Compound	Symmetry	System	Theory	Remark	Result
BaHfV₂O₈	P3̄m1	-	DFT (r2SCAN)	-	energy above hull 0.0 meV/atom; cohesive energy 6.47 eV/atom; density 4.55 g/cm³; formation energy with spin-orbit coupling -3.099 eV/atom
Sr₄SeS₃	P4/mmm	mobile electrons	HSE06 with spin–orbit coupling	-	Seebeck coefficient at 300 K (doping 1e+18 per cm³) -491 μV/K; Seebeck coefficient at 300 K (doping 1e+19 per cm³) -296 μV/K; Seebeck coefficient at 300 K (doping 1e+20 per cm³) -121 μV/K; Seebeck coefficient at 300 K (doping 1e+21 per cm³) -29 μV/K
Ga₂Te₃	Imm2	mobile electrons	r²SCAN with spin–orbit coupling	The undoped crystal's own electrons and holes change the coefficient by 10 μV/K or more up to 10¹⁸ per cm³ at 600 K and up to 10¹⁹ at 900 K, and the second set's often at heavier doping and lower temperature too. Those values hang on the gap, and on giving electrons and holes the same relaxation time. r2SCAN usually makes a gap too narrow. HSE06 gives these bands a gap of 0.92 eV	Seebeck coefficient at 900 K (doping 1e+18 per cm³) -182 μV/K; Seebeck coefficient at 900 K (doping 1e+19 per cm³) -349 μV/K; Seebeck coefficient at 900 K (doping 1e+20 per cm³) -273 μV/K; Seebeck coefficient at 900 K (doping 1e+21 per cm³) -118 μV/K
MgZnSi2P4	I-4	electrons	r²SCAN with spin–orbit coupling	-	Seebeck coefficient at 600 K (doping 1e+18 per cm³) -473 μV/K; Seebeck coefficient at 600 K (doping 1e+19 per cm³) -282 μV/K; Seebeck coefficient at 600 K (doping 1e+20 per cm³) -145 μV/K; Seebeck coefficient at 600 K (doping 1e+21 per cm³) -65 μV/K